Computed values

Task: estimate the r2SCAN+rVV10 result for CsNaVTe3 in No. 63.
Answer: E_form -0.8 eV atom⁻¹

Q: What does r2SCAN give for TiRuOsGe in No. 216?
A: The E_form is -0.6 eV atom⁻¹.

Task: estimate the r2SCAN+U result for Mg14CoCrO16 in No. 47.
Answer: E_form -2.8 eV atom⁻¹

Q: What does r2SCAN+rVV10 give for ZnAl4S7 in Pmn21?
A: The E_form is -1.1 eV atom⁻¹.

Task: estimate the r2SCAN result for RhPdGe2 in No. 31.
Answer: E_form -0.5 eV atom⁻¹

Q: What does r2SCAN+rVV10 give for CsZnScSe3 in No. 63?
A: The E_form is -1.6 eV atom⁻¹.

Task: estimate the r2SCAN result for PdPt9Al2 in No. 123.
Answer: E_form -0.5 eV atom⁻¹

Q: What does r2SCAN give for Sr2Pd6Si in No. 166?
A: The E_form is -0.7 eV atom⁻¹.

Task: estimate the r2SCAN result for La8IrGe2 in C2/m.
Answer: E_form -0.5 eV atom⁻¹

Q: What does r2SCAN+rVV10 give for C9H11IO3 in No. 2?
A: The E_form is -0.3 eV atom⁻¹.

Task: estimate the r2SCAN result for MgAl11 in P6/mmm.
Answer: E_form 0.1 eV atom⁻¹

Task: estimate the r2SCAN result for Ti4Nb2In3N3 in No. 15.
Answer: E_form -1.0 eV atom⁻¹

Q: What does r2SCAN+rVV10 give for C11H12Cl2N2OS in P-1?
A: The E_form is -0.2 eV atom⁻¹.

Task: estimate the r2SCAN+rVV10 result for Sc2At3 in No. 12.
Answer: E_form -0.9 eV atom⁻¹

Q: What does r2SCAN give for SiBPN4 in No. 146?
A: The E_form is -1.0 eV atom⁻¹.

Task: estimate the r2SCAN+rVV10 result for Ce4PSe3 in No. 65.
Answer: E_form -2.1 eV atom⁻¹

Q: What does r2SCAN give for TlPbRhF6 in P-31c?
A: The E_form is -2.1 eV atom⁻¹.

Q: What does r2SCAN give for BaMg3Sn3 in P21/m?
A: The E_form is -0.4 eV atom⁻¹.

Task: estimate the r2SCAN+U result for Na2MnTiF8 in No. 65.
Answer: E_form -3.3 eV atom⁻¹

Task: estimate the r2SCAN+rVV10 result for GdNiBr in No. 164.
Answer: E_form -1.2 eV atom⁻¹

Task: estimate the r2SCAN result for Ni2Pt in Fmm2.
Answer: E_form -0.1 eV atom⁻¹

Task: estimate the r2SCAN+rVV10 result for BaB2Br8 in No. 15.
Answer: E_form -1.1 eV atom⁻¹

Q: What does r2SCAN give for La2Ti2O7 in No. 12?
A: The E_form is -3.6 eV atom⁻¹.

Q: What does r2SCAN give for HfMn5 in F-43m?
A: The E_form is 0.0 eV atom⁻¹.

Q: What does r2SCAN+U+rVV10 give for Pb2VCl6 in No. 148?
A: The E_form is -1.4 eV atom⁻¹.

Experiment gives ZnO (zincite, P63mc) a formation enthalpy of -83.7 kcal/mol (298 K).
Q: What does r2SCAN give for ZnO in No. 156?
A: The E_form is -1.6 eV atom⁻¹.

Q: What does r2SCAN give for Sc6As3Se2S in No. 12?
A: The E_form is -1.8 eV atom⁻¹.

Task: estimate the r2SCAN result for Sc3AuGa2 in No. 123.
Answer: E_form -0.7 eV atom⁻¹

Q: What does r2SCAN+U give for Mn5Si2O10 in No. 14?
A: The E_form is -2.4 eV atom⁻¹.

Task: estimate the r2SCAN result for La3Cu7Zn2 in No. 166.
Answer: E_form -0.2 eV atom⁻¹

Q: What does r2SCAN give for K6H5Cl in No. 12?
A: The E_form is -0.6 eV atom⁻¹.

Task: estimate the r2SCAN+U result for CrZrO4 in No. 1.
Answer: E_form -2.9 eV atom⁻¹